Calculated properties

Within r2SCAN+rVV10, the reaction GeH2(g) → GeH2* (addition to dangling bonds; the Ge atom bridges the two sites) at two bonded surface atoms (bare Si and bare Si) on otherwise hydrogen-terminated Si(110) surface (A = 1.25 nm² per surface cell) is found to have a length of the new Ge-Si bond in the product (shorter of two) of 2.39 Å and a length of the new Ge-Si bond in the product (longer of two) of 2.39 Å.